DFT results

| compound | symmetry | case | theory | remark | formation energy [eV/atom] | experiment |
|---|---|---|---|---|---|---|
| SnCuHf | F-43m | - | PET-OMat-S (machine-learned potential) | - | -0.17 | - |
| cobalt monosilicide (CoSi) | P6_3/mmc | - | DFT (PBEsol) | - | -0.46 | CoSi (P213): formation enthalpy = -100.42 kJ/mol, or -0.52039 eV/atom |
| Ge4Te4SSe3 | Cm | - | DFT-LDA | doubtful: it includes the strain energy of another functional's geometry | -0.04 | - |
| Sr2P | Pnnm | - | DFT (PBEsol) | - | -0.83 | - |
| ZnHg6S2Se5 | R3m | - | DFT (PBEsol) | - | -0.26 | - |
| manganese aluminum germanide (MnAlGe) | I4mm | - | RPA@PBEsol | doubtful: it includes the strain energy of another functional's geometry | -0.20 | - |
| Mg2Hg2Zn3Te7 | R3m | - | PET-OMat-S (machine-learned potential) | - | -0.48 | - |
| KScTe2 | P-3m1 | - | PET-OMat-S (machine-learned potential) | - | -1.25 | - |
| CuAuY | I4mm | - | DFT (PBEsol) | - | -0.52 | - |
| Pb2Cd2S3Se | R-3m | - | PET-MAD-S 1.6 (machine-learned potential) | - | -0.69 | - |
| ThCr2Si2-type Rh2BaAs2 | - | - | HSE06 hybrid DFT | doubtful: it includes the strain energy of another functional's geometry | -1.00 | - |
| Sn3SSe3Te2 | P3m1 | - | DFT-LDA | - | -0.26 | - |
| AuNiSb | F-43m | - | r2SCAN meta-GGA | - | -0.07 | - |
| Pt3CoSi8 | Pm-3m | - | r2SCAN meta-GGA | - | -0.44 | - |
| Al2Se5 | I4/m | - | DFT (PBEsol) | - | -0.56 | - |
| Ru2MoTi3 | P4/mmm | - | HSE06 hybrid DFT | - | -0.67 | - |
| manganese thiochromite (MnCr2S4) | P-1 | - | OFR2 | doubtful: it includes the strain energy of another functional's geometry | -0.89 | - |
| NiIrLa | Imma | - | r2SCAN meta-GGA | - | -0.57 | - |
| CaSrNCl | R-3m | - | r2SCAN meta-GGA | - | -1.74 | - |
| MoNa2O2S2 | C2/c | - | DFT-LDA | doubtful: it includes the strain energy of another functional's geometry | -1.64 | - |
| gamma-magnesium hydride | Pbcn | Pca2_1 starting structure | r2SCAN meta-GGA | - | -0.27 | MgH2 (phase not stated): formation enthalpy = -76 kJ/mol (from standard enthalpy of decomposition to metal and H2) |
| H2Hg2O3 | P-3m1 | - | r²SCAN+D3(BJ) | - | -0.56 | - |
| MoTiN | Pmn2_1 | - | DFT-LDA | doubtful: it includes the strain energy of another functional's geometry | -1.18 | - |
| Sc3Zn2Ga | P-3m1 | - | BEEF-vdW | - | -0.46 | - |